Relaxed structures from a DFT study of Zr at the coincidence interface of Cu(001) with TiN(001)

They can include metastable forms and reference structures, such as a clean host or a free molecule. Learned potentials proposed many of the starting structures, and made any amorphous part.

A slab (Cu105N36Ti36Zr), relaxed in r2SCAN with the first 31 atoms held:
178
Lattice="-7.5849 5.0566 0 -5.0566 -7.5849 0 0 0 35.75" pbc="T T F"
Ti -5.434 -5.484 12.796
N -3.381 -5.057 12.801
Ti -8.009 -3.838 12.8
Ti -3.754 -2.96 12.795
Ti -10.541 -2.147 12.797
Ti -6.322 -1.265 12.835
Ti -2.104 -0.383 12.797
N -0.001 -0.001 12.756
Ti -8.89 0.43 12.795
Ti -4.635 1.309 12.8
N -2.529 1.681 12.799
N -9.263 2.527 12.801
Ti -7.211 2.954 12.796
N -5.06 3.374 12.799
N -5.921 -3.395 12.881
N -8.451 -1.667 12.879
N -4.193 -0.863 12.879
N -6.724 0.865 12.881
Cu -6.232 -3.709 14.977
Cu -8.767 -1.352 14.977
Cu -3.877 -1.178 14.977
Cu -6.413 1.179 14.977
Cu -6.346 -6.317 15.24
Cu -1.272 -1.289 15.243
Cu -11.373 -1.241 15.243
Cu -6.299 3.787 15.24
Cu -8.835 -3.83 15.317
Cu -3.756 -3.778 15.316
Cu -8.888 1.248 15.316
Cu -3.809 1.3 15.317
Cu -6.322 -1.265 15.42
N -5.481 -5.48 6.498
N -8.008 -3.792 6.5
N -3.796 -2.951 6.499
N -10.537 -2.107 6.498
N -6.323 -1.265 6.511
N -2.108 -0.423 6.498
N -8.849 0.421 6.499
N -4.637 1.262 6.5
N -7.164 2.95 6.497
Ti -1.691 -2.53 6.649
Ti -10.954 0 6.649
Ti -0.002 -0.001 6.641
Ti -2.531 1.688 6.649
Ti -5.058 3.367 6.649
Ti -5.899 -3.368 6.661
Ti -8.425 -1.689 6.661
Ti -4.22 -0.841 6.662
Ti -6.746 0.838 6.661
N -3.371 -5.058 8.605
N -5.9 -3.369 8.628
N -1.689 -2.528 8.605
N -8.426 -1.688 8.629
N -4.219 -0.842 8.629
N -0.002 -0.001 8.594
N -6.745 0.839 8.628
N -2.529 1.686 8.606
N -5.059 3.369 8.606
Ti -5.478 -5.475 8.656
Ti -8.005 -3.792 8.66
Ti -3.795 -2.947 8.66
Ti -10.532 -2.109 8.656
Ti -6.323 -1.265 8.675
Ti -2.113 -0.421 8.656
Ti -8.85 0.417 8.66
Ti -4.64 1.262 8.66
Ti -7.167 2.944 8.655
Ti -5.904 -3.371 10.73
Ti -1.688 -2.526 10.706
Ti -8.428 -1.686 10.731
Ti -4.217 -0.844 10.731
Ti -10.957 -0.004 10.706
Ti -0.002 -0.001 10.709
Ti -6.741 0.841 10.73
Ti -2.529 1.685 10.707
Ti -5.06 3.37 10.707
N -5.477 -5.478 10.764
N -8.006 -3.791 10.776
N -3.797 -2.949 10.774
N -10.535 -2.11 10.765
N -6.323 -1.265 10.804
N -2.111 -0.42 10.766
N -8.849 0.419 10.774
N -4.639 1.261 10.776
N -7.169 2.948 10.764
Cu -7.555 -5.034 17
Cu -5.081 -5.042 16.961
Cu -7.584 -2.553 16.999
Cu -10.1 -2.505 16.961
Cu -5.033 -2.525 16.999
Cu -2.551 -2.496 16.999
Cu -10.093 -0.031 17.001
Cu -7.612 -0.003 16.997
Cu -5.062 0.025 17
Cu -2.545 -0.023 16.964
Cu -0.001 0 16.986
Cu -7.563 2.514 16.961
Cu -5.089 2.507 17.002
Cu -6.324 -6.325 18.767
Cu -8.863 -3.794 18.778
Cu -6.312 -3.787 18.787
Cu -3.791 -3.805 18.775
Cu -11.384 -1.261 18.77
Cu -8.847 -1.274 18.789
Cu -6.323 -1.263 18.782
Cu -3.796 -1.253 18.787
Cu -1.258 -1.267 18.769
Cu -8.853 1.278 18.777
Cu -6.333 1.261 18.788
Cu -3.783 1.27 18.779
Cu -6.32 3.8 18.77
Cu -7.583 -5.056 20.567
Cu -5.061 -5.061 20.569
Cu -10.123 -2.524 20.572
Cu -7.586 -2.533 20.572
Cu -5.049 -2.529 20.57
Cu -2.531 -2.522 20.567
Cu -10.114 0.001 20.568
Cu -7.594 0.005 20.573
Cu -5.054 0.005 20.568
Cu -2.52 0 20.569
Cu -0.005 0.003 20.567
Cu -7.584 2.537 20.575
Cu -5.062 2.529 20.572
Cu -8.848 -3.794 22.35
Cu -6.318 -1.264 22.344
Cu -6.323 -6.318 22.371
Cu -6.317 -3.794 22.355
Cu -3.789 -3.791 22.352
Cu -11.386 -1.258 22.358
Cu -8.853 -1.262 22.354
Cu -3.789 -1.26 22.36
Cu -1.268 -1.257 22.366
Cu -8.858 1.273 22.356
Cu -6.321 1.261 22.355
Cu -3.786 1.262 22.355
Cu -6.327 3.802 22.361
Cu -10.111 -2.52 24.133
Cu -7.579 -2.525 24.132
Cu -5.044 -2.527 24.139
Cu -10.123 0.004 24.147
Cu -7.597 -0.002 24.13
Cu -5.058 -0.009 24.146
Cu -7.593 2.532 24.137
Cu -5.054 2.527 24.122
Cu -5.06 -7.578 24.158
Cu -7.579 -5.046 24.155
Cu -5.052 -5.044 24.155
Cu -2.535 -2.523 24.159
Cu -2.533 0.001 24.163
Cu -8.851 -3.757 25.918
Cu -6.282 -3.764 25.939
Cu -11.378 -1.27 25.936
Cu -8.867 -1.261 25.942
Cu -6.334 -1.268 25.909
Cu -8.874 1.255 25.932
Cu -6.34 1.263 25.899
Cu -3.793 1.265 25.93
Cu -6.288 3.776 25.915
Cu -6.334 -6.317 25.968
Cu -3.777 -3.793 25.982
Cu -3.78 -1.255 25.991
Cu -1.279 -1.255 25.961
Cu -5.124 -5.058 27.744
Cu -7.598 -4.863 27.665
Cu -10.033 -2.582 27.739
Cu -4.987 -2.494 27.724
Cu -7.518 -2.432 27.693
Cu -7.695 0.024 27.686
Cu -5.254 -0.006 27.676
Cu -7.507 2.47 27.659
Cu -4.996 2.465 27.695
Cu -7.514 4.986 27.674
Cu -2.443 -2.618 27.803
Cu -10.173 -0.054 27.758
Zr -2.613 0.096 28.097
Cu -11.486 -1.391 29.307
Cu -8.5 3.673 29.436
